DFT (PBEsol) gives monoclinic OsRbCsO2F4 (space group Cm, monoclinic) a volume of 17.7 Å³ per atom.
SevenNet-0 (machine-learned potential) gives cubic CaTeF6 (space group Fm-3m, cubic) a volume of 20.8 Å³ per atom.